monoclinic Be2Ge2As3P (C2) | r²SCAN | second-order elastic constant C44 74.9 GPa | second-order elastic constant C55 56.6 GPa | second-order elastic constant C66 73.9 GPa | second-order elastic constant C15 -12.9 GPa | second-order elastic constant C25 -0.4 GPa | second-order elastic constant C35 13.7 GPa
orthorhombic BaPdSnBi (Cmcm) | r2SCAN+rVV10 | second-order elastic constant C44 20.4 GPa | second-order elastic constant C55 21.0 GPa | second-order elastic constant C66 22.4 GPa
hexagonal La3MgGaSe7 (P63) | r2SCAN+rVV10 | second-order elastic constant C11 92.2 GPa | second-order elastic constant C12 27.8 GPa | second-order elastic constant C13 43.3 GPa | second-order elastic constant C33 60.7 GPa | second-order elastic constant C44 32.8 GPa
triclinic SrAsO3 (P1) | r²SCAN | second-order elastic constant C24 -5.4 GPa | second-order elastic constant C25 -2.4 GPa | second-order elastic constant C26 5.9 GPa | second-order elastic constant C34 -12.4 GPa | second-order elastic constant C35 3.7 GPa | second-order elastic constant C36 -3.0 GPa
monoclinic RbAuBr4 (P21/c) | r2SCAN+rVV10 | second-order elastic constant C44 11.1 GPa | second-order elastic constant C55 5.7 GPa | second-order elastic constant C66 7.2 GPa | second-order elastic constant C15 1.4 GPa | second-order elastic constant C25 -1.2 GPa | second-order elastic constant C35 -0.8 GPa
monoclinic Ba2P2Se6 (P21/c) | r2SCAN+rVV10 | second-order elastic constant C46 -5.4 GPa
hexagonal AlZr4N3 (P63/mmc) | r²SCAN | second-order elastic constant C11 350 GPa | second-order elastic constant C12 114 GPa | second-order elastic constant C13 119 GPa | second-order elastic constant C33 308 GPa | second-order elastic constant C44 141 GPa
monoclinic Sr2PdZn2 (C2/m) | r²SCAN | second-order elastic constant C44 17.6 GPa | second-order elastic constant C55 15.9 GPa | second-order elastic constant C66 15.5 GPa | second-order elastic constant C15 -2.2 GPa | second-order elastic constant C25 6.0 GPa | second-order elastic constant C35 -4.2 GPa